Calculated properties

Within r²SCAN+D3(BJ), C₁₈H₁₀Cl₂O₂S₂ [P1̄] (pressurized to 4 GPa) (remark: doubtful) is found to have a mean electron mass of 4.29 m_e.